DFT results

| Compound | Space group | Functional | Result |
|---|---|---|---|
| tetragonal Ba2MgAu4Sb3 | P-4m2 | r2SCAN+rVV10 | states at Fermi level with spin-orbit coupling 0.34 per eV per atom |
| monoclinic PbFe2V2O8F2 | C2/m | r2SCAN+U | electron density of states mass 11 m_e; effective density of conduction states at 300 K 9.5e+20 per cm³; distance to the next conduction band of its spin 0.00 eV; hole mass 3.2 m_e; hole density of states mass 3.8 m_e; effective density of valence states at 300 K 1.8e+20 per cm³ |